Simulation summary

Within HSE06, Cd3Hg2ZnS6 (space group P3m1) is found to have a calculated widest gap in the density of states around EF of 1.278 eV and a calculated occupied-unoccupied gap of 1.278 eV.

Within MACE-MPA-0 (machine-learned potential), NbPt3 (space group I4/mmm, No. 139) is found to have a modulus of rigidity (Hill average) of 114.7 GPa, a VRH Young's modulus of 302.0 GPa, a c11 of 383.3 GPa, a c12 of 228.9 GPa, a c13 of 213.7 GPa and a c33 of 389.4 GPa.

La2AsBi (space group R-3m) was studied in r2SCAN, where its volume per atom equals 33.2 A^3/atom.

A (11-20) slab of PbSe (space group P6_3/mmc, No. 194) (8.4 Å thick layer) was studied in mTASK, where its CBM depth below vacuum equals 2.63 eV. When PbSe (Fm-3m) is measured, the electron affinity is 4.2 eV.

A film, in (10-10) orientation, of Ca2MgIn6 (thickness t ≈ 11 Å (ordered-cell indices), Ga substitution at the outermost In sites) was studied in OFR2, where its E_vac − EF equals 3.38 eV.

Te substituting for Br (3-fold site) in KBr2Cl (space group Cm) (1 in 16) was studied in PBEsol, where its calculated widest gap in the density of states around EF equals 0.656 eV and its calculated occupied-unoccupied gap equals 0.342 eV.

A neutral H interstitial defect (H_i) in Ru2CuO6 (space group P4_2/mnm, No. 136) (36 atoms/cell) was studied in r2SCAN+D3(BJ), where its density of states within about 0.4 eV of the Fermi energy equals 0.560 states/eV per atom.

Within DD-PBE0, neutral Al on the Ga site (AlGa) (site 1 of 2) in ordered In0.375Ga0.25Al0.375N (space group Cmm2, No. 35) (32 atoms/cell) is found to have a calculated widest gap in the density of states around EF of 2.262 eV and a calculated occupied-unoccupied gap of 2.262 eV.

Within LDA, a Ta dopant on a Ga site (TaGa) in corundum-type Ga2O3 (1/16 substitution) (remark: doubtful: the moment doesn't fit the electron count, so bands are partly filled on this k-mesh) is found to have a total magnetic moment per cell of 1.48 μ_B and a maximum atom-resolved spin moment of 0.873 μ_B.

A (110) slab of TaNiAl2 (space group P4/mmm, No. 123) (10.0 Å thick layer) was studied in LDA, where its density of states within about 0.2 eV of the Fermi energy equals 0.483 states/eV per atom.

A vanadium dopant on a Se site (site 2 of 2) in γ-GaSe (space group R3m, No. 160) (1/14 substitution) was studied in LDA (remark: doubtful: it includes the strain energy of another functional's geometry), where its substitution energy equals 4.64 eV.

Within r2SCAN, a (11-20) slab of LaAu2ZnAl2 (space group P-3m1, No. 164) (4.4 Å thick layer) is found to have a mean NN distance of 2.709 Å, a distance between the top and bottom atomic planes of the slab of 2.645 Å and a min. internuclear distance of 2.581 Å.

A Sr dopant on a K site (SrK) in K2LiNiF6 (space group Fm-3m, No. 225) (1/6 substitution) was studied in r2SCAN (remark: doubtful), where its substitution energy equals -5.24 eV.

Within PBEsol, a (010) slab of KBr3 (space group P-1, No. 2) (12.3 Å thick layer) is found to have a valence band maximum below the vacuum level of 6.14 eV.

A (100) slab of AgAl (space group P4/mmm, No. 123) (12.8 Å thick layer) was studied in HSE06, where its density of states within about 0.2 eV of the Fermi energy equals 0.314 states/eV per atom.

Within PBEsol, a Se dopant on a Cl site (SeCl) in Eu2H3Cl (space group P-3m1, No. 164) (1/4 substitution) is found to have a total magnetic moment per cell of 55 μ_B and a maximum atom-resolved spin moment of 6.601 μ_B.

Within rev-vdW-DF2, ordered Ta3Te1.5S0.5 (space group Amm2, No. 38) is found to have a density of states within about 0.4 eV of the Fermi energy of 0.588 states/eV per atom and a Ta3Te2–Ta3S2 mixing energy (I4/mmm endmembers as reference) of 7.983 meV/atom.

Within HSE12, LiSrBi (space group P4/nmm, No. 129) is found to have a bulk modulus B0 of 32 GPa.

A (110) slab of AuCu2 (space group I4/mmm, No. 139) (8.6 Å thick layer) was studied in EAM (force field), where its surface energy equals 1.34 J/m².

Within r2SCAN, a Mn dopant on a Cu site (MnCu) in ScNiCu (space group I4mm, No. 107) (1/9 substitution) is found to have a density of states within about 0.4 eV of the Fermi energy of 0.655 states/eV per atom, a spin polarization near EF of -8.21 %, a total magnetic moment per cell of 5.031 μ_B and a maximum atom-resolved spin moment of 3.946 μ_B.

Within HSE06, a neutral La monovacancy (VLa) (next to 4 La and 12 Ni) in La3ScNi8 (space group Cm, No. 8) (vs. pure elements, 36 atoms/cell) (remark: doubtful: it includes the strain energy of another functional's geometry) is found to have an E_f of -0.99 eV.

A S dopant on a Cl site (SCl) in SmBi2O4Cl (space group P4/mmm, No. 123) (1/4 substitution) was studied in PET-OMat-S (machine-learned potential), where its substitution energy equals 2.41 eV.

Within PBEsol, a Nb dopant on a Mg site (NbMg) in AlB2-type MgB2 (space group P6/mmm, No. 191) (1/8 substitution) is found to have a substitution energy of -1.70 eV.

Within PET-OMat-S (machine-learned potential), a neutral Zn monovacancy (VZn) in ordered Mg2.5Zn0.5Ga2 (space group P4/mmm, No. 123) (vs. pure elements, 40 atoms/cell) (remark: doubtful: it relaxed to a cell whose proportions differ from the given one's by over 8%) is found to have an E_f of 0.36 eV.

Within r2SCAN, a neutral Ge-on-Si antisite (next to 2 Ge and 2 Si) in SnGeSi4 (space group I-4m2) (30-atom cell, from the pure elements) is found to have an E_f of -0.02 eV.

A film, in (10-10) orientation, of ordered Ba0.5Sr0.5 (approx. thickness 11 Å, Eu instead of the outermost Ba) was studied in LDA+U, where its E_vac − EF equals 2.66 eV.

Ti7C2N5 (space group R-3m, No. 166) was studied in HSE06, where its density of states within about 0.4 eV of the Fermi energy equals 0.280 states/eV per atom.

Within PBEsol, the (110) surface of Rh2CoAl (space group Fm-3m) (8.3 Å film) is found to have a surface energy of 2.22 J/m².

Within r2SCAN, a (101) slab of ordered Sn0.5Ge0.5Se2 (space group P-42c, No. 112) (5.0 Å thick layer) is found to have a surface energy of 0.07 J/m².

Within r2SCAN, a (110) slab of RuIr2NiAl4 (space group P4mm, No. 99) (10.5 Å thick layer) is found to have a density of states within about 0.2 eV of the Fermi energy of 0.380 states/eV per atom.

A Tl dopant on an In site (TlIn) in Ti5In2 (space group C2/m, No. 12) (1/8 substitution) was studied in PBEsol, where its density of states within about 0.4 eV of the Fermi energy equals 1.153 states/eV per atom.

ScMo2In4 (space group I4/mmm, No. 139) was studied in r2SCAN, where its bulk modulus B0 equals 120 GPa.